DFT results

With VASP (PBEsol with hybrid band edges), we obtain for 4H-SiC, doped with 10^18.4 cm⁻³ Al, grown at 2200 °C with anion share 1 a log10 of the hole concentration in cm⁻³ of 16.15, a common logarithm of the compensating charge per cubic centimetre of 15.15 and a dopant supersaturation of -1.52 eV.